Calculated properties

| formula | case | functional | remark | result |
|---|---|---|---|---|
| bare (110) face of InP | Si atom (in Cl5Si2; bonded to 2 Cl and Si, and to P of the surface) of reacted Si2Cl6 (split into Cl5Si2 (on P) and Cl (on In)), coverage 0.68 per nm² | r²SCAN+rVV10 | other products may be lower | minimum Si–Cl bond length 2.05 Å; d_max(Si–Cl) 2.09 Å; bond distance R(Si–Si) 2.38 Å; r(Si_ads–P_surf) 2.20 Å; height along the surface normal, measured from the adsorbate-free slab's topmost heavy atom 1.5 Å |
| bare wurtzite ZnO(10-10) surface | Si atom (in Cl3Si; bonded to 3 Cl, and to Zn of the surface) of the adsorbed product of the step SiCl3* → SiCl2* + Cl* (earlier: Si2Cl6 dissociates at its bond to SiCl3; SiCl3 = trichlorosilyl), coverage 0.75 per nm² | r²SCAN+rVV10 | the product may have lower forms | minimum Si–Cl bond length 2.05 Å; d_max(Si–Cl) 2.18 Å; r(Si_ads–Zn_surf) 2.34 Å; height along the surface normal, measured from the adsorbate-free slab's topmost heavy atom 2.4 Å |